Simulation summary

formula  symmetry  system  functional  lowest optical phonon at the zone centre (negative if imaginary) [cm⁻¹]
Sc5HfAg4  P4/mmm  -  PET-OMat-S (machine-learned potential)  44.71
cesium sodium chloride (CsNa2Cl3)  #164  -  r2SCAN meta-GGA  59.21
Bi2Se4Sr3Te2  #166  -  SevenNet-l3i5+D3(BJ) (machine-learned potential)  27.17
Br4Cl2Cs2Os  #139  -  SevenNet-0 (machine-learned potential)  15.33
V-Pb compound VPb  #198  -  PET-OMat-S (machine-learned potential)  14.94
barium lanthanum iron oxide (BaLaFe4O7)  #82  -  SevenNet-l3i5 (machine-learned potential)  -75.27
N2PbSiTi4  #187  -  HSE06 hybrid DFT  63.51
Rh-Ni-Al compound Rh2NiAl4  #166  -  GGA-PBEsol  106.8
C10H6P4O4  #69  -  rVV10  28.93
Sr6SiGeO2  P4/mmm  -  GGA-PBEsol  54.42
Zn5SeTe4  I-4m2  -  MACE-MPA-0 (machine-learned potential)  41.61
lanthanum copper germanide (LaCuGe)  #187  -0.75% (0001) biaxial strain  WC  82.04